r2SCAN with HSE06 band edges run on SrCa(CO3)2 in Pmc21, interstitial O finished: PL band width W(300 K) for electron capture by the -1 state = 0.85 eV
r2SCAN with HSE06 band edges run on La2MgTiO6 in P21/c, Ti on Mg's site finished: emission FWHM at 300 K for hole capture in charge state +1 = 0.57 eV
r2SCAN with HSE06 band edges run on Pb(OH)I in #62, Pb vacancy finished: PL band width W(300 K) for electron capture by the -1 state = 0.56 eV
r2SCAN with HSE06 band edges run on CaSc₂TiO₆ in #146, Tm-on-Ca substitution (remark: further charges may be stable) finished: emission FWHM at 300 K for hole capture in charge state 0 = 0.64 eV
r2SCAN with HSE06 band edges run on YOF in #14, Y vacancy finished: PL band width W(300 K) for electron capture by the -2 state = 0.70 eV
r2SCAN with HSE06 band edges run on CaY₂O₄ in #63, Mg-on-Y substitution finished: PL band width W(300 K) for electron capture by the 0 state = 0.67 eV
r2SCAN+rVV10 with HSE06 band edges run on SrLaSbTe in #160, C-on-Sb substitution (remark: further charges may be stable) finished: PL band width W(300 K) for electron capture by the 0 state = 0.31 eV
r2SCAN with HSE06 band edges run on SrSeO3 in P21/m, Cl on O's site, site 2e at 0.83 0.25 0.89 finished: emission FWHM at 300 K for hole capture in charge state 0 = 0.78 eV
r2SCAN with HSE06 band edges run on pyrochlore La₂Hf₂O₇ in #227, interstitial Hf (remark: further charges may be stable) finished: emission FWHM at 300 K for hole capture in charge state +3 = 0.58 eV
r2SCAN with HSE06 band edges run on CaTi₂O₅ in #55, Ni-on-Ti substitution, Wyck. 4h, x/a = 0.12, y/b = 0.64, z/c = 0.5 (remark: further charges may be stable) finished: emission FWHM at 300 K for hole capture in charge state -2 = 0.64 eV
r2SCAN with HSE06 band edges run on K₃Ge(OH)S₃·H₂O in #2, Al-on-Ge substitution (remark: further charges may be stable) finished: PL band width W(300 K) for electron capture by the 0 state = 0.68 eV
r2SCAN with HSE06 band edges run on bixbyite Dy₂O₃, P-on-O substitution (remark: further charges may be stable) finished: emission FWHM at 300 K for hole capture in charge state -1 = 0.59 eV